Computed values

Q: What does r2SCAN give for MgRh2Bi [Fm-3m]?
A: The Curie temperature is 240 K, the mean field temperature is 329 K, the Curie Weiss temperature is 329 K and the magnon bandwidth is 712 meV.